Formula	Space group	System	measured	Method	Calculated band gap [eV]
chalcopyrite CuAlSe2	-	-1.5% biaxial strain in the (100) plane	unstrained CuAlSe2 (I-42d): band gap = 2.67 eV (direct)	DFT-LDA	1.24
Rb3KZn2Pb2	Pm	-1.5% biaxial strain in the (001) plane	-	HSE	0.54
Si3C2Ge	C222	at 9 GPa	-	DFT-LDA	0.00
MnCo4Al2Cd	Pmmm	on the lattice of MnCo4Al2In	-	HSE	0.00
LaSi4C4	P-6m2	-	-	HSE	0.00
Ni4Te3SO4	I4mm	no spin	-	BEEF-vdW	0.00
InB3N3P	Amm2	at 6 GPa	-	GGA-PBEsol	0.00
Rb4KNaLi2Te4	I-42m	-	-	TPSSh	2.88
Rb2SiH6	Fm-3m	-3% biaxial strain in the (111) plane, other dimensions held	-	rSCAN	2.49
IrPtGe2Si2	R-3m	+2.4% biaxial strain in the (0001) plane	-	BLYP	0.00
YGe2	I4/mmm	-	YGe2 (phase not stated): band gap = 0 eV (a metal, no gap)	HSE	0.00
Hf2VTe6	C2/m	-	-	HSE06+D3(BJ)	0.00